Calculated properties

Task: estimate the r²SCAN+rVV10 result for a cluster of 6 Pd atoms on the bare ZrN(100) surface (lowest flat-lying form) (remark: the flat form isn't level).
Answer: d_min(Pd-Pd) in the cluster 2.59 angstrom, shortest bond length to surface N 2.07 angstrom, net Bader charge of the cluster -2.62 e, cluster net spin magnetic moment from Hirshfeld analysis 0.0 μ_B and adhesion energy from a single-point free-cluster reference at the supported geometry (positive if bound) 13.45 eV

Q: What does r²SCAN+rVV10 give for Pd4 cluster adsorbed on monolayer MoTe₂ (lowest flat-lying form)?
A: The d_min(Pd-Pd) in the cluster is 2.76 angstrom, the shortest bond length to surface Te is 2.49 angstrom, the net Bader charge of the cluster is -0.63 e, the cluster net spin magnetic moment from Hirshfeld analysis is 0.0 μ_B and the adhesion energy from a single-point free-cluster reference at the supported geometry (positive if bound) is 7.56 eV.